Calculated properties

| Compound | Space group | System | Functional | Result |
|---|---|---|---|---|
| Ti2FeSeS2 | C2 | - | r2SCAN | electronic DOS in a window of about ±0.4 eV centered on the Fermi energy 0.560 states/eV per atom; maximum spin magnetic moment on a single atom 2.996 μB |
| trigonal Ga<sub>3</sub>GeSbSe<sub>7</sub> | P3m1 | - | r2SCAN | electronic DOS in a window of about ±0.4 eV centered on the Fermi energy 0.152 states/eV per atom |
| rhombohedral N<sub>7</sub>TaV<sub>6</sub> | R-3 | - | PBEsol | electronic DOS in a window of about ±0.4 eV centered on the Fermi energy 0.680 states/eV per atom |
| orthorhombic Hf<sub>3</sub>Si<sub>8</sub>Ti | C222 | +1% (001) biaxial strain | PBE | electronic DOS in a window of about ±0.4 eV centered on the Fermi energy 0.336 states/eV per atom; elastic strain energy 3.274 meV per atom; ⟨σ<sub>∥</sub>⟩ (tension positive) 3.340 GPa |
| Zr2Ti2Hf3Si5 | C2 | at 6 GPa | PW91 | electronic DOS in a window of about ±0.4 eV centered on the Fermi energy 0.686 states/eV per atom |
| MoS2 | P21/m | - | rev-vdW-DF2 | electronic DOS in a window of about ±0.4 eV centered on the Fermi energy 0.327 states/eV per atom |
| monoclinic Co<sub>2</sub>PdRuSi<sub>8</sub> | P2/m | - | PBE | electronic DOS in a window of about ±0.4 eV centered on the Fermi energy 0.345 states/eV per atom |
| VSi5C6 | P-4m2 | - | AM05 | electronic DOS in a window of about ±0.4 eV centered on the Fermi energy 0.201 states/eV per atom |
| trigonal Ga<sub>4</sub>Li<sub>4</sub>S<sub>3</sub>Se<sub>5</sub> | P3m1 | - | PBE+D3(BJ) | electronic DOS in a window of about ±0.4 eV centered on the Fermi energy 0.321 states/eV per atom |
| TiWCN | P3 | at 5 GPa | TPSS | electronic DOS in a window of about ±0.4 eV centered on the Fermi energy 0.347 states/eV per atom |
| tetragonal CdO<sub>6</sub>Sn<sub>5</sub> | P4mm | at the lattice parameters of Sn<sub>5</sub>ZnO<sub>6</sub> | r2SCAN+D3(BJ) | electronic DOS in a window of about ±0.4 eV centered on the Fermi energy 0.144 states/eV per atom |
| trigonal GaGeSb<sub>3</sub>Te<sub>7</sub> | P3m1 | - | rev-vdW-DF2 | electronic DOS in a window of about ±0.4 eV centered on the Fermi energy 0.284 states/eV per atom |